Ta2GaC [R3m] | LDA (remark: doubtful: it includes the strain energy of another functional's geometry) | ΔEf: -0.6 eV/atom
Ba2Zn7Al [P-4m2] | optB88-vdW (remark: doubtful: it includes the strain energy of another functional's geometry) | ΔEf: -0.3 eV/atom
Nb4SeS7 [P3m1] | HSE06+D3(BJ) | ΔEf: -1.2 eV/atom
InSbSTe2 [Pm], nanosheet, 1 layer thick | r²SCAN+D3(BJ)-ATM+SOC (remark: doubtful: it includes the strain energy of another functional's geometry) | ΔEf: -0.3 eV/atom
Mo2SeTe3 [P2/m] | HSE (remark: doubtful: it includes the strain energy of another functional's geometry) | ΔEf: -0.4 eV/atom
BaZrPd2Sb2 [P-3m1] | WC (remark: doubtful: it includes the strain energy of another functional's geometry) | ΔEf: -0.9 eV/atom
Sr2TcO4 [I4/mmm] | r²SCAN | ΔEf: -2.6 eV/atom
Tl5AgO2S [P4/mmm] | LAK (remark: doubtful: it includes the strain energy of another functional's geometry) | ΔEf: -0.4 eV/atom
KBr3 [P-1] | SevenNet-l3i5 (machine-learned potential) | ΔEf: -1.0 eV/atom
Cs4Rb4TeSe3 [I4mm] | SevenNet-0 (machine-learned potential) | ΔEf: -1.1 eV/atom
SrLaCu2As2 [P-3m1] | SG4 (remark: doubtful: it includes the strain energy of another functional's geometry) | ΔEf: -0.9 eV/atom
Ta3Ti2WRu6 [Imm2] | HSE | ΔEf: -0.6 eV/atom
Zr6AlAs2 [P-62m] | GGA-PBEsol | ΔEf: -0.8 eV/atom
AuAgIn [I4mm] | MACE-MPA-0 (machine-learned potential) | ΔEf: -0.1 eV/atom
Ti3PdNi2 [P4/mmm] | HSE (remark: doubtful: it includes the strain energy of another functional's geometry) | ΔEf: -0.4 eV/atom
Sr4CuAg3Zn2 [Cm] | MACE-MPA-0 (machine-learned potential) | ΔEf: -0.2 eV/atom
Nb2WSi2 [P4/mbm] | rVV10 (remark: doubtful: it includes the strain energy of another functional's geometry) | ΔEf: -0.4 eV/atom
Sr3In2As4 [C2/m] | LAK (remark: doubtful: it includes the strain energy of another functional's geometry) | ΔEf: -0.9 eV/atom
ZrTaRu [I4mm] | LDA (remark: doubtful: it includes the strain energy of another functional's geometry) | ΔEf: -0.3 eV/atom
ZrTi7Au2Ag2 [I4mm] | r²SCAN | ΔEf: -0.2 eV/atom
Co4CuSe8 [F-43m] | OFR2 (remark: doubtful: it includes the strain energy of another functional's geometry) | ΔEf: -0.4 eV/atom
SnGe2Si2 [C2/m] | GGA-PBEsol | ΔEf: 0.1 eV/atom
Sr3SiS [Imma] | LDA (remark: doubtful: it includes the strain energy of another functional's geometry) | ΔEf: -1.0 eV/atom
Ca2LaIr [Pnma] | vdW-DF-cx | ΔEf: -0.3 eV/atom
IrInO4 [I41md] | MACE-MPA-0 (machine-learned potential) | ΔEf: -1.2 eV/atom
ZrBr2 [R-3] | GGA-PBEsol | ΔEf: -1.4 eV/atom [experimental value: ZrBr2 (phase not stated): formation enthalpy -96.7 kcal/mol (298 K)]
InAl4As2Sb3 [Cm] | LDA (remark: doubtful: it includes the strain energy of another functional's geometry) | ΔEf: -0.3 eV/atom
HgGeSe [Pmn21] | PBEsol+D3(BJ) (remark: doubtful: it includes the strain energy of another functional's geometry) | ΔEf: -0.1 eV/atom
In2Al4AsPSb4 [Cm] | GGA-PBEsol | ΔEf: -0.1 eV/atom
Mg2Pt3Pd8 [P-1] | BEEF-vdW (remark: doubtful: it includes the strain energy of another functional's geometry) | ΔEf: -0.3 eV/atom
ScBiSe3 [R3m] | r²SCAN+D3(BJ) | ΔEf: -1.2 eV/atom
W2TiVO8 [Imm2] | AM05 (remark: doubtful: it includes the strain energy of another functional's geometry) | ΔEf: -2.3 eV/atom